Simulation summary

| crystal | space group | case | method | result |
|---|---|---|---|---|
| chalcopyrite lithium gallium telluride | - | temperature: 300, mass of: Li, mass: 107.9 | Boltzmann equation in r2SCAN+rVV10, with Li's mass set to 107.9 | wave-like tunneling fraction of the lattice thermal conductivity at 300 K from the Boltzmann transport equation in r2SCAN with the mass of one element altered 2.87 %; r2SCAN BTE 4ph share of heat-carrying phonon scattering at T = 300 K with mass substitution on one element 14.8 %; phonon mean free path at 50% cumulative lattice thermal conductivity at 300 K (BTE, r2SCAN, one element's mass changed) 78.2 nm; lattice thermal conductivity along the a axis at 300 K from the Boltzmann transport equation in r2SCAN with the atomic mass of one element changed 2.49 W m⁻¹ K⁻¹; b-axis lattice thermal conductivity at 300 K (BTE, r2SCAN) with the atomic mass of one element changed 2.49 W m⁻¹ K⁻¹; c-axis lattice thermal conductivity at 300 K from the Boltzmann transport equation in r2SCAN with the atomic mass of one element altered 3.03 W m⁻¹ K⁻¹ |
| Ti3Au | Cmcm | no spin | r2SCAN | D_calc 8.39 g cm⁻³; cohesive energy (E_coh) 4.64 eV per atom; density of states at the Fermi energy 0.794 per eV per atom |
| Y3Zr2N4 | P-3m1 | - | r2SCAN | smallest eigenvalue of the plasma frequency tensor 2.11 eV; ωp,mid/ωp,max (principal values) 1; total solar absorptance of a smooth, flat surface 40 %; daylight transmittance at a film thickness of 10 nm 50 %; Q_LSP (−ε′/ε″) at 633 nm 0.87; R(633 nm) 66 % |
| Rb2HgAsBr6 | Fm-3m | - | G0W0@r2SCAN | G0W0 band narrowing at the Fermi level (r2SCAN starting point) -4 %; G0W0 occupied bandwidth (r2SCAN starting point) 7.49 eV; Z(EF) from r2SCAN-based G0W0 0.684 |